Compound, Space group, System, Functional, Remark, Result
Al(N(CH3)2)2 adsorbed on Al/Co-terminated CoAl(110) precovered with 14.3 Al per nm², -, simulation cell of 0.91 nm² in the surface plane, r²SCAN+rVV10//rev-vdW-DF2, the same calculation in rev-vdW-DF2 missed its lab check on clean surfaces; the slab's lower magnetic state isn't used, "formation energy (reference phases: Al(s), CH₄(g), NH₃(g), H₂(g)) 1.03 eV; shift in adsorption energy vs. the clean surface (positive if weaker) -0.56 eV"
"elementary step Si₂Cl₆* → SiCl₂SiCl₃* + Cl* on CoSi₂(111) (Si termination) with 1,4-diisopropyl-1,4-diazabutadiene pre-adsorbed at 0.7 per nm²", -, "1.49 nm² cell, iPr-dad: 1,4-diisopropyl-1,4-diazabutadiene", optB88-vdW//rev-vdW-DF2, the same calculation in rev-vdW-DF2 missed its lab check on clean surfaces' barriers, "ETS − EIS, with the adsorbed reactant as initial state 0.89 eV; apparent activation energy relative to the gas-phase reactant -0.02 eV"
reaction Ru(dmbd)(CO)₃* → Ru(CH₃C(CH₂)C(CH₂)CH₂)(CO)₃* + H* on Ru(101̄5) precovered with 5.9 NH per nm², -, "1.69 nm² cell, dmbd: 2,3-dimethylbutadiene", harmonic transition-state theory on RPBE//rev-vdW-DF2, "the barrier may be far too high, as the path may not begin at the reactant's lowest pose; the layer rearranges into a higher form than its reference, and a lower one may exist; the search may have missed a lower arrangement of the layer; may be too fast, as any rise to the separated fragments isn't counted; further bonds break past the saddle", "log10 of the reactive sticking probability at 300 °C, assuming no blocking by the layer -9.3"
interfacial diffusion of Mn at the Ru(0001)/TiN(111) coincidence interface with Ti-terminated TiN, -, "coincidence-site match of 16:13 surface cells, θ = 13.9°, TiN strain 0.3%, 0.3%", RPBE, the same calculation in r2SCAN missed its lab check; an idealized interface, "energy of substitutional Mn relative to the lowest-energy Mn configuration there 0.00 eV; energy of the Mn_Ru–v_Ru pair above the most favourable Mn configuration there 1.50 eV; relative energy of the Mn interstitial or interstitialcy, referenced to the most stable Mn state there 3.22 eV"
alpha-Al₂O₃, "R3̄c, rhombohedral", "Cr dopant on an Al site (Cr_Al), charge -1, spin 2, about C1 symmetry, nucleus: Al with 6 O at 1.85 to 1.99 Å, 3.47 Å from the atom with the most spin", PBEsol on HSE06 geometries, -, ²⁷Al nuclear quadrupole coupling constant (NQCC) -5.65 MHz; Voronoi atomic spin population ρ 0.004 electrons
"vacancy on an O site with N incorporated, near the interface of Al₂O₃ on 4H-SiC(0001)", -, "0.8 Å into a-Al₂O₃ from interface 1, Al₂O₃/4H-SiC(0001) (Si face)", HSE06, one site in one model; not checked against measurements, "E_bind of N (isolated-atom reference, positive = stable against loss of the atom), same charge +1 with and without the atom 4.08 eV"
amorphous In-Ga-Zn-O (In:Ga:Zn = 2:1:1), -, "O atom (bonded to 3 In and 1 Zn at 1.96 to 2.23 Å), pristine, quenched model 8", r²SCAN with semicore states, such values missed their lab check; a learned potential made the glass, electric quadrupole coupling constant C_Q of the O-17 nucleus -2.32 MHz
layered hexagonal (held flat) AlN with Ca on 8.33% of the cation sites and Ti on 8.33% of the cation sites, -, "clamped to the wurtzite phase's (0001) plane at -1% biaxial strain, one quasi-random Al40Ca4Ti4N48 cell", LDA, not checked against measurements, lattice parameter a 3.131 Å; lattice constant c 4.460 Å
Pt impurity at the Σ9 (221)[11̄0] symmetric tilt grain boundary in body-centered cubic Mo, -, solute concentration at the boundary of 1 atom/0.89 nm², r²SCAN, this method missed its lab check, "solute binding energy at the most stable site relative to a substitutional site in bulk Mo, negative if bound -1.74 eV"
PH₃ on GaN(0001) with 0.75 Cl per top Ga atom, -, "coverage 0.95 per nm², reacted: its P on 1 Ga, Cl came loose from the slab, and in the surface 6 Ga-Cl bonds opened and 2 Ga-Cl bonds formed", HSE06-D3//r²SCAN+rVV10, not checked against measurements; the slab has an unscreened polarization field; other products may be lower, E_ads for reactive adsorption from the gas phase (negative if exothermic) -0.80 eV
"two-step thermal ALD of Rh on Rh(100), with a (cyclopentadienyl)dicarbonylrhodium dose followed by an O₂ dose", -, "doses: 10 Pa for 2 s then 100 Pa for 10 s, with 5 s purges", a mean-field microkinetic model on RPBE//rev-vdW-DF2 (worse than guessing on published processes), "this model missed its lab check; the precursor already loosens a ligand as it lands; the model has no sink for the precursor's carbon, so any that stays limits growth; saturation is unsure, as dense layers rebuild the surface; no growth of Rh; that may be false, as this functional puts deposition too far uphill; the outcome rests on a by-product's vapour pressure, which is very unsure", net growth per cycle (GPC) of Rh at 400 °C -0.040 atoms/nm²
reaction HI* → H* + I* on Ir(111) precovered with 1.9 hfac per nm², -, "1.61 nm² cell, hfac: hexafluoroacetylacetonate", harmonic transition-state theory on RPBE//rev-vdW-DF2, any barrier to entering the layer is left out; the saddle is mainly another motion than the bond's breaking, "log10 of the reactive sticking probability at 300 °C, assuming no blocking by the layer -3.7"
"hydroxylated monoclinic-phase HfO₂(1̄11) at 2.3 terminal OH, 2.3 bridging OH and 2.3 H₂O per nm²", -, "reaction O-H* + HfCl4 → O-HfCl3* + HCl (first ligand exchange), periodic cell with a 1.31 nm² cross section", RPBE//r²SCAN+rVV10, not checked against measurements; includes a rearrangement of the surface; other bonds change too, E_ads before reaction (negative = bound) -0.48 eV
4H-SiC, P63mc, "H on C's site, 4H polytype, quasi-cubic (k) C site, charge -1, H relaxed off the site, no free-carrier scattering, 1e20 defects/cm³, averaged over directions", r²SCAN + T-matrix and Boltzmann transport, "this method missed its lab check on dopants that give free carriers; the defect's scattering is probably a little low; rough, as a distortion around the defect is nearly unstable", lattice thermal conductivity reduction at 300 K 76 %; additional thermal resistivity at 300 K 7.4 m K/kW
AbA-BcB-AbA-BcB-CaC-stacked 5L MoSe₂, -, "stacking sequence read from the bottom up, capital letters denote anions", r²SCAN+rVV10, -, a (constrained to the monolayer lattice constant aML) 3.302 Å; potential step (top vacuum minus bottom vacuum) -98.1 mV; vertical 2D polarization (up is positive) -0.869 pC/m
h-BN, "P6₃/mmc, hexagonal", "missing N atom (v_N), spin magnetic moments of 1 and 0 μB in charge states 0 and -1, respectively", r²SCAN + one-dimensional multiphonon theory with HSE06 coupling, "such values missed their lab check badly, and real capture can be far faster", "direct multiphonon electron capture cross-section at 300 K, charge state 0 5.3e-16 cm²"
ordered Mg₀.₇₅Cd₀.₂₅Te, "P4̄3m, cubic", "C interstitial (Cᵢ), atomically ordered alloy", DD-RSH-CAM, "a lower state may be missing; spin-orbit coupling matters here, and is left out; this method missed its lab check", E(2-/-) - E_VBM 2.92 eV; E_CBM - E(2-/-) 0.44 eV
Si₂₈B₆P₄O₇₅ model of BPSG with three B and two P for every 14 Si, -, "reaction Si-O + H2S → Si-SH + H-O of one molecule with one Si-O bond, attack at Si 4-fold coordinated by O, leaving O linked to 1 B and 1 Si with a 140° bond angle, one 1.6 Å bond chosen for low product energy", PBE0-D3(BJ) on r²SCAN+rVV10 geometries, the same calculation in r2SCAN+rVV10 missed its lab check on reaction energies; the glass is a bond-switching model, "energy change on reaction, starting from the free gas and the gas-free glass (negative when favoured) 0.02 eV"
amorphous In-Ga-Zn oxide (In:Ga:Zn = 3:1:1), -, "O atom (bonded to 3 In and 1 Zn; 3.71 Å from the defect) at an O vacancy holding two H (charge 0; as two H on metals; the missing O was bonded to 3 In and 1 Zn; nearest metals In at 2.1 Å, In at 2.1 Å, Zn at 2.3 Å, In at 2.5 Å and Zn at 2.9 Å)", HSE06 on r²SCAN geometries, such values missed their lab check; a learned potential made the glass, electric quadrupole coupling constant C_Q of the O-17 nucleus -2.86 MHz
near-interface Ga dangling bond with three As back-bonds at Al₂O₃/In₀.₅Ga₀.₅As(110), -, "0.8 Å into the In0.5Ga0.5As from interface 2, the lower (110) face of In0.5Ga0.5As against Al2O3, total charge +1, reaction: Ga-H + H on an anion → bare Ga + H2", r²SCAN, one path at one site in one model; an end point may not be fully relaxed; not checked against measurements, "FS energy vs. bare neutral DB, H₂(g) and a hole at the In₀.₅Ga₀.₅As VB edge -0.92 eV"
gaseous ZrCl3(NCO), -, name: trichloro(isocyanato)zirconium, binary-encounter-Bethe (BEB) theory on G0W0 levels//ωB97X-D3(BJ), not checked against measurements, electron-impact total ionization cross section (TICS) at 100 eV 17.9 Å²; electron-impact total ionization cross section (TICS) at 200 eV 14.3 Å²; electron-impact total ionization cross section (TICS) at 500 eV 8.41 Å²; electron-impact total ionization cross section (TICS) at 1000 eV 5.11 Å²
polar orthorhombic (Pca21) ZrO2 with Ba on 6.25% of the cation sites and compensating vacancies on 3.12% of the O sites, -, "(001) film at -2% biaxial strain, one quasi-random Zr30Ba2O62 cell, uniform polarization reversal with oxygen crossing the cation planes, through Pbcm", HSE06 on r²SCAN+rVV10 geometries, not checked against measurements, "transition-state energy for polarization switching, relative to the initial polar state 120.2 meV per formula unit"
"bare, unpassivated (110) GaAs", -, "intact adsorbed Hf(NMe2)4, surface concentration Γ = 0.74 nm⁻²", r²SCAN on r²SCAN+rVV10 geometries, -, ΔVL on adsorption with respect to the adsorbate-free substrate -1.23 eV
amorphous In-Ga-O with In:Ga = 1:2, -, "In atom (bonded to 5 O; 2.52 Å from the defect) at an O vacancy holding two H (charge +2; as one H on metal and a hydroxyl; the missing O was bonded to 2 In and 1 Ga; nearest metals Ga at 1.9 Å, In at 2.7 Å, Ga at 3.0 Å, Ga at 3.2 Å and In at 3.4 Å)", r²SCAN, "such values missed their lab check, which had only other elements; a learned potential made the glass", nuclear quadrupole interaction constant C_Q(¹¹⁵In) -162 MHz; asymmetry ηQ of the quadrupole coupling tensor 0.71
CoSi, P213, "free-standing 1.75 nm thick (100) film, 32 atomic layers, both faces Co/Si-terminated and cut 0.87 Å above the next Co/Si layer, with 5.2 H atoms/nm² adsorbed in an ordered layer on the top face, 300 K, current along the less conductive in-plane <100> axis", RPBE on rescaled r²SCAN geometries, not checked against measurements; functionals differ widely on its moments, ballistic Landauer conductance per unit width at μ − EF = -0.2 eV 5.36 G₀/nm; ballistic Landauer conductance per unit width at μ − EF = -0.1 eV 3.98 G₀/nm; ballistic Landauer conductance per unit width at μ − EF = +0.1 eV 4.22 G₀/nm; ballistic Landauer conductance per unit width at μ − EF = +0.2 eV 4.12 G₀/nm
reaction Zr(N(CH3)2)3(Cp)* → Zr(N(CH3)2)2(Cp)* + N(CH3)2* on Si-terminated ZrSi2(021) (axes c < a < b), -, -, rev-vdW-DF2, this method puts whole depositions too far uphill, "energy change of the surface reaction, each species adsorbed on its own -2.08 eV"
gaseous TiCp2Me2, -, name: bis(cyclopentadienyl)dimethyltitanium, binary-encounter-Bethe (BEB) theory on G0W0 levels//ωB97X-D3(BJ), not checked against measurements, electron-impact total ionization cross section (TICS) at 70 eV 35.9 Å²; electron-impact total ionization cross section (TICS) at 100 eV 34.6 Å²; electron-impact total ionization cross section (TICS) at 200 eV 27.1 Å²; electron-impact total ionization cross section (TICS) at 500 eV 15.8 Å²; electron-impact total ionization cross section (TICS) at 1000 eV 9.54 Å²
ordered Hf₀.₅Zr₀.₅O₂, "Pc, monoclinic", "Ga dopant on a Hf site neighboring an Al dopant on a Zr site (Ga_Hf–Al_Zr), polar orthorhombic phase, Hf and Zr in alternate (001) planes, charge -1, spin 1/2, about C1 symmetry, nucleus: O with 1 Al at 1.98 Å, 1 Zr at 2.02 Å and 1 Hf at 2.10 Å, 2.52 Å from the atom with the most spin", r²SCAN on HSE06 geometries, this charge is never the stable one; in a test radical the isotropic part was over 25% off the all-electron value, isotropic part of the ¹⁷O hyperfine tensor -15.9 MHz; anisotropic part b of the ¹⁷O hyperfine interaction (A∥ = a_iso + 2b) -12.7 MHz
ZrSiO4, I41/amd, "vacancy of O next to interstitial H, charge -2, spin 1/2, about C1 symmetry, nucleus: Zr with 1 H at 2.02 Å and 7 O at 2.11 to 2.33 Å, 3.15 Å from the atom with the most spin", PBEsol on HSE06 geometries, not checked against measurements, CQ(⁹¹Zr) 21.7 MHz
cleavage of AlCl₃* into AlCl₂* and Cl* on the (110) face of Al/Ni-terminated NiAl predosed with 1.2 iPr-dad per square nanometre, -, "1.64 nm² cell, iPr-dad: 1,4-diisopropyl-1,4-diazabutadiene", rev-vdW-DF2, this method missed its lab check on clean surfaces' barriers, "ETS − EIS, with the adsorbed reactant as initial state 0.32 eV; apparent activation energy relative to the gas-phase reactant -1.76 eV"
InAs, F-43m, in hydrostatic tension, GGA-PBEsol, not checked against measurements, "σ_ideal in hydrostatic tension (true stress, first peak) 8.39 GPa; average engineering linear strain at the stress maximum 14 %"
zinc-blende InP, F-43m, "Ga on P's site, in its lowest form at each charge", HSE06, the same atoms are lower as another defect; the spin is unsure, "CTL (+1/0) referenced to the valence band edge, cell volume changed hydrostatically by -1.5% 0.497 eV; CTL (+1/0) referenced to the valence band edge, cell volume changed hydrostatically by +1.5% 0.531 eV; thermodynamic transition level +1/0 above the valence band edge for -2% biaxial strain on (001), in the most stable defect orientation 0.298 eV; thermodynamic transition level +1/0 above the valence band edge for +2% biaxial strain on (001), in the most stable defect orientation 0.368 eV; defect level E(+1/0) − Ev in the most stable orientation, uniaxially stressed along [110] to -1% strain 0.442 eV; defect level E(+1/0) − Ev in the most stable orientation, uniaxially stressed along [110] to +1% strain 0.451 eV"